With PET-MAD-S 1.6 (machine-learned potential), we obtain for NbWMoReS8 (Pmm2) (remark: doubtful: it includes the strain energy of another functional's geometry) a mixing energy relative to W$_2$MoReS$_8$ and Nb$_2$MoReS$_8$ in the Pmm2 structure of -7.822 meV/atom.